First-principles data

When YInSiGeO7 (#1) is calculated with MACE-MPA-0 (machine-learned potential), the lowest ω_opt(Γ) (< 0 if imaginary) is 99.72 cm^-1.
We ran r2SCAN on ZrAl (P4/mmm) and found that its density ρ is 5.112 g/cm³, its mean nearest-neighbour (NN) spacing is 2.990 Å, its cell parameter a is 3.039 Å, its c-axis length is 4.159 Å and its ⟨d⟩ from the Zr site to its 12 NNs is 3.006 Å. Experiment gives ZrAl (Cmcm) a density of 5.02 g/cm³ (X-ray density, Guinier X-ray diffraction).
When K2TiMoO6 (#123) (under 5 GPa pressure) is calculated with r2SCAN, the cell parameter a is 3.876 Å, the c-axis length is 7.824 Å, the density ρ is 4.493 g/cm³, the mean nearest-neighbour (NN) spacing is 2.067 Å, the shortest O–X distance (X in the first shell) is 1.861 Å and the maximum distance from O to its first-shell neighbors is 2.051 Å.
We ran r2SCAN on MgCd (#227) and found that its lowest ω_opt(Γ) (< 0 if imaginary) is 94.46 cm^-1.
We ran PET-OMAD-S (machine-learned potential) on Ba3GeSe4 (#123) and found that its lowest ω_opt(Γ) (< 0 if imaginary) is -134.4 cm^-1.
When Cd3SSe2 (#8) (under uniaxial strain of -0.5% in the [001] direction) is calculated with PBEsol, the volume per atom is 27.0 Å^3/atom.
We ran rev-vdW-DF2 on CdInNH2 (#187) and found that its average DOS within approximately ±0.2 eV of the Fermi level is 0.331 states/eV per atom.
When Al8C3N4 (#166) (under 2.5 GPa pressure) is calculated with PBE, the average DOS within approximately ±0.4 eV of the Fermi level is 0.095 states/eV per atom.